{"formula": "hydrogen-terminated germanium (111) with one Ge-H bond per top-layer atom", "case": "etch step (*Ge)2GeCl2 + HCl(g) → (*Ge)GeCl3 + *GeH (HCl breaking the Ge-Ge back bond; once the site has reacted with 1 HCl), 1.25 nm² supercell", "xc": "r2SCAN+rVV10", "length of the new Ge-Cl bond in the product [Å]": 2.19, "length of the new Ge-H bond in the product [Å]": 1.53}